Computed values

Q: What does LAK on r2SCAN geometries give for a Zn atom (bonded to 5 O; 4.00 Å from the defect) at interstitial H (charge -1; as a hydroxyl; nearest metals Zn at 2.6 Å, Zn at 2.7 Å, In at 2.7 Å, Ga at 3.1 Å and Ga at 3.3 Å) in amorphous InGaZnO4 (remark: such values missed their lab check; a learned potential made the glass; metals trap two of the electrons, and in HSE06 such forms are almost never as stable as charge +1; includes a lasting rearrangement of the glass)?
A: The nuclear quadrupole coupling constant C_Q of ⁶⁷Zn is 22.3 MHz.